First-principles data

DFT (PBEsol) predicts that Ag3Cu3SnSb in Pmm2 has a distance from Ag to its farthest first-shell neighbor of 3.064 Å. DFT (PBEsol) predicts that AuAgSn8 in #21 (+0.75% biaxial strain in the (001) plane) has a distance from Ag to its farthest first-shell neighbor of 2.903 Å and an out-of-plane strain normal to (001) of -0.892 %. r2SCAN meta-GGA predicts that TaW3Ag in #8 (at 7.5 GPa) has a distance from Ag to its farthest first-shell neighbor of 3.201 Å and a dilatation ΔV/V of -2.845 %. r2SCAN meta-GGA predicts that Ag3VO4 in #2 (+2% biaxial strain in the (001) plane) has a distance from Ag to its farthest first-shell neighbor of 2.439 Å and an out-of-plane strain normal to (001) of -2.071 %.